Calculated properties

Calculations on a freestanding (-111)-oriented monoclinic ZrO2 (P21/c) thin film with a thickness of 6 cation layers (with 2 H2O taken up on each face, doped with 2 Y for Zr and 1 O vacancy per 44 Å² cell, dopants in the outermost cation layer) with r2SCAN on r2SCAN+rVV10 geometries (remark: the same calculation in r2SCAN+rVV10 missed its lab check) yield a segregation energy from the film's middle (negative if favorable) of -0.863 eV per Y.